cristobalite-like GeSe$_{2}$ [No. 122], silver substitutional on germanium ($\mathrm{Ag_{Ge}}$); r²SCAN+rVV10 (remark: this charge state isn't settled); distance between Ag and its nearest neighbor Se in the +3 charge state 2.68 Å; off-centre displacement of the Ag atom at charge +3 1.71 Å; distance between Ag and its nearest neighbor Se in the +2 charge state 2.58 Å; off-centre displacement of the Ag atom at charge +2 1.89 Å; distance between Ag and its nearest neighbor Se in the +1 charge state 2.53 Å; off-centre displacement of the Ag atom at charge +1 1.75 Å
Si$_{0.5}$Ge$_{0.5}$(100)-p(2×2) (clean, asymmetric-dimer model), C atom (bonded to H, 2 C and Hf; one of 5 alike) of intact adsorbed HfCp(NMe2)3, surface concentration Γ = 0.82 nm⁻²; PBEsol ΔSCF on r²SCAN+rVV10 geometries (remark: its lab check passed, but had no case like this; one random arrangement of the alloy; partly dissociated, with a bond stretched by over 18%; at best metastable, as a reacted form is lower); binding energy E$_{b}$ of the carbon 1s level with respect to the vacuum level of the surface without adsorbates (calibrated to one measured line) 289.82 eV
gas-phase dissociative ionization e⁻ + TaCl4(hfac) → TaCl4⁺ + hfac + 2 e⁻, hfac: hexafluoroacetylacetonato; PBE0-D3(BJ)//ωB97X-D3(BJ) (remark: not checked against measurements); thermochemical reaction threshold ΔE(0 K) 11.29 eV
α-quartz GeO$_{2}$ [No. 152], nickel substitutional on germanium ($\mathrm{Ni_{Ge}}$); r2SCAN (remark: this charge state isn't settled); distance between Ni and its nearest neighbor O in the -1 charge state 1.82 Å; off-centre displacement of the Ni atom at charge -1 0.03 Å; distance between Ni and its nearest neighbor O in the -2 charge state 1.88 Å; off-centre displacement of the Ni atom at charge -2 0.22 Å